DFT results

DFT-r2SCAN run on Hf3ZrRh2 (P4/mmm), on the lattice of Hf3TaRh2 finished: phonon resistivity ρph perpendicular to c at T = 300 K = 28.87 μΩ-cm, phonon resistivity ρph parallel to c at T = 300 K = 68.79 μΩ-cm, electron-phonon coupling parameter = 0.653, electron mean free path at 300 K = 4.003 nm
DFT-r2SCAN run on YAg2Al (#194) finished: phonon resistivity ρph perpendicular to c at T = 300 K = 20.60 μΩ-cm, phonon resistivity ρph parallel to c at T = 300 K = 45.95 μΩ-cm, electron-phonon coupling parameter = 0.509, electron mean free path at 300 K = 5.806 nm